formula; symmetry; theory; remark; formation energy [eV per atom]
AgLiMnAsTe4; I-4; AM05; doubtful: it includes the strain energy of another functional's geometry; -0.11
monoclinic Cu2HgSnSeTe3; Cm; PBEsol; -; -0.16